compound & symmetry & method & result \\
\hline
orthorhombic WCo$_{3}$ & Pmmn & r²SCAN & percent change of axes for 1 percent of volume (a) 0.38; percent change of axes for 1 percent of volume (b) 0.32; percent change of axes for 1 percent of volume (c) 0.30 \\
CrB-type niobium monoboride & - & r²SCAN & percent change of axes for 1 percent of volume (a) 0.34; percent change of axes for 1 percent of volume (b) 0.35; percent change of axes for 1 percent of volume (c) 0.31 \\
orthorhombic BaMnF$_{5}$ & P2$_{1}$2$_{1}$2$_{1}$ & r2SCAN+U & percent change of axes for 1 percent of volume (a) 0.67; percent change of axes for 1 percent of volume (b) 0.17; percent change of axes for 1 percent of volume (c) 0.16 \\
tetragonal copper cadmium germanium selenide & - & r²SCAN & percent change of axes for 1 percent of volume (a) 0.30; percent change of axes for 1 percent of volume (c) 0.40 \\
alpha-quartz germanium dioxide & - & r²SCAN & percent change of axes for 1 percent of volume (a) 0.41; percent change of axes for 1 percent of volume (c) 0.17 \\
brownmillerite Ca$_{2}$Cr$_{2}$O$_{5}$ & - & r2SCAN+U & percent change of axes for 1 percent of volume (a) 0.29; percent change of axes for 1 percent of volume (b) 0.30; percent change of axes for 1 percent of volume (c) 0.41 \\
K4PbF6 & R-3c & r²SCAN & percent change of axes for 1 percent of volume (a) 0.41; percent change of axes for 1 percent of volume (c) 0.17 \\
tetragonal Ti$_{3}$B$_{2}$ & P4/mbm & r²SCAN & percent change of axes for 1 percent of volume (a) 0.30; percent change of axes for 1 percent of volume (c) 0.40 \\
monoclinic Al$_{7}$BN$_{8}$ & Cm & r²SCAN & percent change of axes for 1 percent of volume (a) 0.35; percent change of axes for 1 percent of volume (b) 0.34; percent change of axes for 1 percent of volume (c) 0.34 \\
chalcopyrite CuBS$_{2}$ & - & r²SCAN & percent change of axes for 1 percent of volume (a) 0.33; percent change of axes for 1 percent of volume (c) 0.33 \\
tetragonal yttrium fluorosulfide & - & r²SCAN & percent change of axes for 1 percent of volume (a) 0.32; percent change of axes for 1 percent of volume (c) 0.37 \\
hexagonal Hf$_{3}$Nb$_{2}$Ga$_{3}$ & P6$_{3}$/mcm & r²SCAN & percent change of axes for 1 percent of volume (a) 0.32; percent change of axes for 1 percent of volume (c) 0.36 \\
orthorhombic ordered Sn$_{0.25}$Ge$_{0.75}$Te & Pmmm & r2SCAN+rVV10 & percent change of axes for 1 percent of volume (a) 0.33; percent change of axes for 1 percent of volume (b) 0.34; percent change of axes for 1 percent of volume (c) 0.33 \\
orthorhombic Ba$_{2}$MgAsP & Cmc2$_{1}$ & r2SCAN+rVV10 & percent change of axes for 1 percent of volume (a) 0.28; percent change of axes for 1 percent of volume (b) 0.39; percent change of axes for 1 percent of volume (c) 0.33 \\
CuGaS2 & Pmn21 & r²SCAN & percent change of axes for 1 percent of volume (a) 0.34; percent change of axes for 1 percent of volume (b) 0.33; percent change of axes for 1 percent of volume (c) 0.33 \\
monoclinic NaZn(CO$_{3}$)(OH) & Pc & r²SCAN & percent change of axes for 1 percent of volume (a) 0.35; percent change of axes for 1 percent of volume (b) 0.35; percent change of axes for 1 percent of volume (c) 0.29 \\